Calculated properties

We ran GGA-PBEsol on Zr-site Sc (site 2 of 3) in HfZr3CN3 (#160) (site fraction 1/12) (remark: doubtful: it includes the strain energy of another functional's geometry) and found that its substitution energy is -0.11 eV.
We ran PET-OMat-S+D3(BJ) (machine-learned potential) on As-site Ge (next to 4 Ga) in Ga5AlP3As3 (#1) (site fraction 1/9) and found that its substitution energy is 1.11 eV.
When W substituting for Sc in ScCd3 (P63/mmc) (1 in 6) is calculated with GGA-PBE (remark: doubtful: it includes the strain energy of another functional's geometry), the substitution energy is 3.54 eV.
When Al substituting for Si (site 6 of 8) in GeSi4 (Cm) (1 in 24) is calculated with DFT-LDA (remark: doubtful: it includes the strain energy of another functional's geometry), the substitution energy is 0.74 eV.
When Ru-site Mn in RuNiSi4 (#123) (site fraction 1/4) is calculated with MACE-MPA-0 (machine-learned potential) (remark: doubtful: it relaxed to a cell whose proportions differ from the given one's by over 8%), the substitution energy is 0.47 eV.
We ran GGA-PBEsol on Ca-site Cu in Li3CaMnN3 (#148) (site fraction 1/4) (remark: doubtful: it includes the strain energy of another functional's geometry) and found that its substitution energy is 4.01 eV.
We ran GGA-PBEsol on Zn-site Mn (site 1 of 3) in MgZn3O4 (#8) (-2.4% (11-20) epitaxial strain, dopant fraction 1/12) and found that its substitution energy is 0.60 eV.
When Ge substituting for Ga (site 2 of 2) in In2Ga2SSe3 (P3m1) (1 in 8) is calculated with PBE+D3 (remark: doubtful: it includes the strain energy of another functional's geometry), the substitution energy is 1.34 eV.
We ran GGA-PBE on B-site Ge in a sheet of BP (site fraction 1/16) and found that its substitution energy is 1.76 eV.
When Al-site Cd (site 2 of 2) in InGa3Al2N6 (#156) (site fraction 1/6) is calculated with GGA-PBE (remark: doubtful: it includes the strain energy of another functional's geometry), the substitution energy is 5.01 eV.
We ran GGA-PBEsol on Se-site Sb in Cd2SSe (#115) (site fraction 1/8) and found that its substitution energy is 2.39 eV.
When Ga-site Al in ScInGaN3 (#156) (site fraction 1/4) is calculated with GGA-PBEsol, the substitution energy is -1.97 eV.
We ran r²SCAN on Ba-site La in BaAlSi (#187) (site fraction 1/8) and found that its substitution energy is -0.43 eV.
We ran MACE-MPA-0 (machine-learned potential) on As-site Sn in Fe4AsP (#99) (site fraction 1/4) (remark: not the ground state) and found that its substitution energy is 1.25 eV.
When Ge-site P in GeSi7 (#160) (site fraction 1/4) is calculated with GGA-PBE (remark: doubtful: it includes the strain energy of another functional's geometry), the substitution energy is 0.22 eV.
We ran rVV10 on O-site Cl (site 3 of 3) in CrO3 (#40) (site fraction 1/24) and found that its substitution energy is 1.83 eV.
We ran DFT-LDA on Mg substituting for Al (next to 4 P) in Al4P3As (Amm2) (under -1.2% of biaxial strain in the (001) plane, 1 in 16) and found that its substitution energy is 1.09 eV.
When Zr-site Ti in ZrTa2C3 (#164) (site fraction 1/4) is calculated with r2SCAN+rVV10, the substitution energy is 0.23 eV.
When Sb substituting for S (site 1 of 4) in TaMoS4 (P-3m1) (1 in 24) is calculated with PBE+D3(BJ), the substitution energy is 2.12 eV.
We ran MACE-MPA-0 (machine-learned potential) on Se-site As (site 3 of 3) in TiMo3Se3Te5 (#156) (site fraction 1/9) (remark: doubtful: it includes the strain energy of another functional's geometry) and found that its substitution energy is 1.25 eV.
When Se-site Cl (site 4 of 4) in TaWSe4 (#164) (site fraction 1/24) is calculated with r2SCAN+rVV10 (remark: doubtful: it includes the strain energy of another functional's geometry), the substitution energy is -0.99 eV.
When Ag-site Mg in AgLi5AlSn (#160) (site fraction 1/4) is calculated with GGA-PBEsol, the substitution energy is 0.19 eV.
We ran GGA-PBEsol on As-site Se (next to 2 Al and 2 In) in In2AlAs3 (#119) (site fraction 1/15) and found that its substitution energy is 0.16 eV.
We ran r²SCAN on Si-site Al (site 1 of 5) in SnSi5Ge5C (#6) (site fraction 1/10) and found that its substitution energy is -1.17 eV.